DFT results

1. YCo₃B₂ (P6/mmm), under an applied pressure of 15 GPa: TM DOS within ~0.2 eV of E_F 0.505 states/eV per atom